Computed values

amorphous In-Ga-Zn oxide (In:Ga:Zn = 2:1:1), O atom (bonded to 2 In, 1 Ga and 1 Zn at 2.03 to 2.22 Å), defect-free, quenched sample 1 / r²SCAN (remark: such values missed their lab check; a learned potential made the glass) / ¹⁷O quadrupole coupling C_Q (eQV_zz/h): -2.97 MHz / asymmetry ηQ of the quadrupole coupling tensor: 0.24
α-quartz silicon(IV) oxide (space group P3_221), Ag in an interstitial position, net spin 1 μB at charge 0 and 0 μB at charge -1, in a metastable form at charge -1 / HISS (remark: one charge is never the lowest (negative U); such values missed their lab check) / emission FWHM at 0 K for hole capture in charge state -1: 0.65 eV
intermediate of the gas-phase ligand exchange Ni(acac)2 + AlH3 → NiH(acac) + AlH2(acac), triplet, with both the old and the new bonds; acac: acetylacetonate / ωB97X-D3(BJ) / Al-O internuclear distance for the bond formed in going from reactants to products: 1.85 Å / MBO(Al–O) for the bond formed during the reaction: 0.59
non-polar orthorhombic (Pbcn) HfO2 with Ce on 6.25% of the cation sites, clamped to the polar phase's (111) plane at +1% biaxial strain, in its own lowest orientation, one quasi-random Hf30Ce2O64 cell / r²SCAN (remark: not checked against measurements) / smallest pseudocubic lattice constant: 5.029 Å / intermediate edge length of the pseudocubic cell: 5.214 Å / max(apc, bpc, cpc): 5.524 Å
4H-carborundum, pair made of Al replacing Si and a C-on-Si antisite, 4H polytype, charge -1, C1 symmetry, local vibrational mode: the highest of 3, mostly of atoms other than the defect's C, in a phonon gap / r²SCAN (remark: its lab check passed, but had no case like this) / vibrational frequency in the harmonic approximation: 702 cm-1 / ω_harm (¹²C → ¹³C at the defect's C): 701 cm-1
indium gallium oxide (amorphous, 1 In per 2 Ga), Ga atom (bonded to 6 O; to 5 O without the defect; 3.55 Å from the defect) at an O vacancy (charge +2; the missing O was bonded to 1 In and 2 Ga; nearest metals In at 1.9 Å, Ga at 2.0 Å, Ga at 2.1 Å, In at 3.3 Å and In at 3.4 Å) / HSE06 on r²SCAN geometries (remark: such values missed their lab check; a learned potential made the glass; includes a lasting rearrangement of the glass) / ⁷¹Ga C_Q: -8.0 MHz
tantalum(III) nitride (space group P-6m2), Si replacing Ta, rich limits set by the pure elements or spontaneous vacancies, ignoring other compounds / RPBE on r²SCAN geometries (remark: not checked against measurements) / Si impurity formation energy in the Ta-rich limit, referenced to bulk Si: 3.72 eV / Si impurity formation energy in the N-rich limit, referenced to bulk Si: 1.83 eV
gallium zinc oxide (amorphous, 5 Ga per 1 Zn), interstitial H (charge 0; as H on metal; nearest metals Ga at 2.0 Å, Ga at 2.1 Å, Ga at 2.3 Å, Ga at 2.5 Å and Ga at 3.0 Å) / HSE06 on r²SCAN geometries (remark: not checked against measurements; a learned potential made the glass; this form is never the stable one in HSE06) / standard deviation of the full EPR spectrum due to In, Ga and H hyperfine splittings: 21.3 mT / standard deviation σ of the entire In, Ga and H hyperfine pattern in ESR after removing the nucleus with the largest contribution: 7.2 mT / unpaired-spin participation ratio relative to the cell size (about 170 atoms): 0.023